According to PBEsol on r²SCAN+rVV10 geometries, (La, Sc) co-doped Ruddlesden-Popper Sr5Ti4O13 (2 La on Sr sites and 2 Sc on Ti sites per 2 formula units) (lowest-energy configuration located, stress-free cell, space-group symmetry P-1, ideal RP axes chosen with a ≤ b) (remark: this method missed its lab check) has an a-axis high-frequency permittivity ε∞ of 5.47, a b-axis optical permittivity of 5.47 and a high-frequency dielectric constant along c of 5.35.

At the DFT (PBEsol) level, a (001)-stacked superlattice of perovskite-structured CaTiO3 and CaZrO3 (P21 structure at zero stress, 1 + 1 cation planes per period, a ≤ b (pseudocubic)) (remark: the same calculation in PBEsol on the r2SCAN+rVV10 structure missed its lab check) shows an a-axis high-frequency permittivity ε∞ of 5.13, a b-axis optical permittivity of 5.19 and a high-frequency dielectric constant along c of 5.28.

According to DFT (LDA), a perovskite (CaTiO3)_8 cell with Zn occupying 1 and Ta occupying 2 of the Ti positions (minimum-energy configuration among those sampled, fully optimized, P1 symmetry, a ≤ b ≤ c in pseudocubic notation) (remark: the same calculation in PBEsol on the r2SCAN+rVV10 structure missed its lab check) has an a-axis high-frequency permittivity ε∞ of 5.70, a b-axis optical permittivity of 5.71 and a high-frequency dielectric constant along c of 5.58.

At the DFT (PBEsol) level, (Nd, Al) co-substituted perovskite BaTiO3 (1 Nd on Ba sites and 1 Al on Ti sites per 8 formula units) (single SQS cell, stress σ = 0, SG R3m, pseudocubic setting with a ≤ b ≤ c) (remark: the same calculation in PBEsol on the r2SCAN+rVV10 structure missed its lab check) shows an a-axis high-frequency permittivity ε∞ of 6.00, a b-axis optical permittivity of 6.00 and a high-frequency dielectric constant along c of 6.00.

According to DFT (PBEsol), (Mg, La) co-substituted perovskite BaTiO3 (1 Mg on Ti sites and 2 La on Ba sites per 8 formula units) (most favorable arrangement found, cell and ions relaxed, space group Cm (No. 8), referred to pseudo-cubic axes a ≤ b ≤ c) (remark: the same calculation in PBEsol on the r2SCAN+rVV10 structure missed its lab check) has an a-axis high-frequency permittivity ε∞ of 6.03, a b-axis optical permittivity of 5.80 and a high-frequency dielectric constant along c of 5.80.

According to DFT (PBEsol), (Na, F) co-substituted perovskite CaTiO3 (1 Na on Ca sites and 1 F on O sites per 8 formula units) (lowest-energy ordering sampled, stress-free Pm structure, pseudocubic axes labeled so that a ≤ b ≤ c) (remark: the same calculation in PBEsol on the r2SCAN+rVV10 structure missed its lab check) has an a-axis high-frequency permittivity ε∞ of 6.06, a b-axis optical permittivity of 5.80 and a high-frequency dielectric constant along c of 5.94.

At the PBEsol on r²SCAN+rVV10 geometries level, a (111)-stacked superlattice of perovskite-structured BaTiO3 and BaSnO3 (1 and 1 cation planes in turn, stress-free, space group Fm-3m, pseudocubic axes a ≤ b ≤ c) (remark: this method missed its lab check) shows an a-axis high-frequency permittivity ε∞ of 5.36, a b-axis optical permittivity of 5.36 and a high-frequency dielectric constant along c of 5.36.

At the DFT (LDA) level, (Na, Ta) co-substituted perovskite CaTiO3 (1 Na on Ca sites and 1 Ta on Ti sites per 8 formula units) (single stress-free SQS cell, P1, axes apc ≤ bpc ≤ cpc) (remark: the same calculation in PBEsol on the r2SCAN+rVV10 structure missed its lab check) shows an a-axis high-frequency permittivity ε∞ of 6.12, a b-axis optical permittivity of 6.07 and a high-frequency dielectric constant along c of 6.08.

According to DFT (PBEsol), an anatase TiO2 supercell of 16 formula units with 1 Ti replaced by Zn and 2 H added interstitially (lowest-energy configuration found, zero stress, space group P1, axes of the ideal anatase cell with a ≤ b) (remark: the same calculation in PBEsol on the r2SCAN+rVV10 structure missed its lab check) has an a-axis high-frequency permittivity ε∞ of 6.58, a b-axis optical permittivity of 6.61 and a high-frequency dielectric constant along c of 5.92.

At the PBEsol on r²SCAN+rVV10 geometries level, a perovskite (SrHfO3)_8 cell with Zn occupying 1 and Ta occupying 2 of the Hf positions (minimum-energy configuration among those sampled, fully optimized, P-1 symmetry, a ≤ b ≤ c in pseudocubic notation) (remark: this method missed its lab check) shows an a-axis high-frequency permittivity ε∞ of 4.56, a b-axis optical permittivity of 4.54 and a high-frequency dielectric constant along c of 4.56.

According to DFT (LDA), (Na, Nb) co-substituted perovskite SrTiO3 (1 Na on Sr sites and 1 Nb on Ti sites per 8 formula units) (one quasirandom supercell, relaxed to zero stress, Cm, pseudocubic axes chosen so that a ≤ b ≤ c) (remark: the same calculation in PBEsol on the r2SCAN+rVV10 structure missed its lab check) has an a-axis high-frequency permittivity ε∞ of 6.15, a b-axis optical permittivity of 6.14 and a high-frequency dielectric constant along c of 6.14.

According to DFT (LDA), TiO2 in the rutile structure with Dy on 1 of the Ti sites and F on 1 of the O sites in 16 formula units (lowest-energy configuration found, relaxed to zero stress, space group Cm, parent rutile axes with a ≤ b) (remark: the same calculation in PBEsol on the r2SCAN+rVV10 structure missed its lab check; the rutile cell can't hold a distortion that may lower it) has an a-axis high-frequency permittivity ε∞ of 6.87, a b-axis optical permittivity of 6.83 and a high-frequency dielectric constant along c of 8.03.

At the PBEsol on r²SCAN+rVV10 geometries level, anatase TiO2 with 1 Sc for Ti and 1 interstitial Li in 16 formula units (lowest arrangement found, stress-free, space group Pmm2, the ideal anatase cell's axes a ≤ b) (remark: this method missed its lab check) shows an a-axis high-frequency permittivity ε∞ of 6.64, a b-axis optical permittivity of 6.59 and a high-frequency dielectric constant along c of 6.05.

According to DFT (LDA), rutile-structured TiO2 with Ti-site C substitution (1 in 16 f.u.) (stress-free, space group Cm, the ideal rutile cell's axes a ≤ b) (remark: the same calculation in PBEsol on the r2SCAN+rVV10 structure missed its lab check) has an a-axis high-frequency permittivity ε∞ of 6.70, a b-axis optical permittivity of 6.76 and a high-frequency dielectric constant along c of 7.90.

According to DFT (PBEsol), anatase TiO2 with 1 Bi for Ti and 1 interstitial H in 16 formula units (lowest arrangement found, stress-free, space group Pm, the ideal anatase cell's axes a ≤ b) (remark: the same calculation in PBEsol on the r2SCAN+rVV10 structure missed its lab check) has an a-axis high-frequency permittivity ε∞ of 6.71, a b-axis optical permittivity of 6.55 and a high-frequency dielectric constant along c of 6.13.

At the PBEsol on r²SCAN+rVV10 geometries level, a (001)-stacked superlattice of perovskite-structured SrTiO3 and SrZrO3 (1/3 cation-layer sequence, fully relaxed, Pc symmetry, pseudocubic axes ordered a ≤ b) (remark: this method missed its lab check) shows an a-axis high-frequency permittivity ε∞ of 4.80, a b-axis optical permittivity of 4.80 and a high-frequency dielectric constant along c of 4.89.

According to PBEsol on r²SCAN+rVV10 geometries, a (001)-stacked superlattice of perovskite-structured BaTiO3 and BaSnO3 (3 and 1 cation planes in turn, stress-free, space group Amm2, pseudocubic axes a ≤ b) (remark: this method missed its lab check) has an a-axis high-frequency permittivity ε∞ of 5.36, a b-axis optical permittivity of 5.36 and a high-frequency dielectric constant along c of 5.67.

According to DFT (LDA), a perovskite (CaTiO3)_8 cell with Mg occupying 1 and W occupying 1 of the Ti positions (minimum-energy configuration among those sampled, fully optimized, P1 symmetry, a ≤ b ≤ c in pseudocubic notation) (remark: the same calculation in PBEsol on the r2SCAN+rVV10 structure missed its lab check) has an a-axis high-frequency permittivity ε∞ of 5.83, a b-axis optical permittivity of 5.85 and a high-frequency dielectric constant along c of 5.79.

At the DFT (PBEsol) level, the Ruddlesden-Popper phase Sr4Ti3O10 with 2 K-for-Sr and 2 Ta-for-Ti substitutions per 2 formula units (lowest-energy arrangement found, stress-free, space group C2, axes of the ideal Ruddlesden-Popper cell with a ≤ b) (remark: the same calculation in PBEsol on the r2SCAN+rVV10 structure missed its lab check; the Ruddlesden-Popper cell can't hold tilts that may lower it) shows an a-axis high-frequency permittivity ε∞ of 5.23, a b-axis optical permittivity of 5.23 and a high-frequency dielectric constant along c of 4.78.

At the PBEsol on r²SCAN+rVV10 geometries level, (Ca, Hf) co-substituted perovskite BaTiO3 (1 Ca on Ba sites and 1 Hf on Ti sites per 8 formula units) (single SQS cell, stress σ = 0, SG R3m, pseudocubic setting with a ≤ b ≤ c) (remark: this method missed its lab check) shows an a-axis high-frequency permittivity ε∞ of 5.68, a b-axis optical permittivity of 5.68 and a high-frequency dielectric constant along c of 5.68.

At the PBEsol on r²SCAN+rVV10 geometries level, an anatase TiO2 supercell of 12 formula units with 4 Zn and 8 Sb substituting for Ti (lowest-energy ordering found, mechanically free, monoclinic Cm, ideal anatase axes chosen so that a ≤ b) (remark: this method missed its lab check) shows an a-axis high-frequency permittivity ε∞ of 4.51, a b-axis optical permittivity of 4.58 and a high-frequency dielectric constant along c of 4.41.

At the PBEsol on r²SCAN+rVV10 geometries level, a rutile TiO2/SnO2 (100) superlattice (7/1 cation-layer sequence, stress-free, sp. gr. P2/m, ideal rutile axis convention) (remark: this method missed its lab check; the rutile cell can't hold a distortion that may lower it) shows an a-axis high-frequency permittivity ε∞ of 6.80, a b-axis optical permittivity of 6.96 and a high-frequency dielectric constant along c of 8.25.

At the DFT (LDA) level, perovskite-phase BaZrO3 with 2 erbium substituted for zirconium and 1 oxygen vacancy for every 8 formula units (most stable configuration found, relaxed to zero stress, Pmm2, apc ≤ bpc ≤ cpc) (remark: the same calculation in PBEsol on the r2SCAN+rVV10 structure missed its lab check) shows an a-axis high-frequency permittivity ε∞ of 4.78, a b-axis optical permittivity of 4.70 and a high-frequency dielectric constant along c of 4.79.

At the DFT (LDA) level, an anatase TiO2 supercell of 16 formula units with 2 Ti replaced by Nd and 1 O vacancy (minimum-energy configuration among those sampled, fully optimized, Pm symmetry, axes as in undistorted anatase, ordered a ≤ b) (remark: the same calculation in PBEsol on the r2SCAN+rVV10 structure missed its lab check; the anatase cell is partly reconstructed; functionals give different space groups) shows an a-axis high-frequency permittivity ε∞ of 6.48, a b-axis optical permittivity of 6.10 and a high-frequency dielectric constant along c of 5.81.

According to DFT (LDA), anatase TiO2 with 1 Lu for Ti and 1 interstitial H in 16 formula units (lowest arrangement found, stress-free, space group Pm, the ideal anatase cell's axes a ≤ b) (remark: the same calculation in PBEsol on the r2SCAN+rVV10 structure missed its lab check) has an a-axis high-frequency permittivity ε∞ of 6.63, a b-axis optical permittivity of 6.43 and a high-frequency dielectric constant along c of 5.98.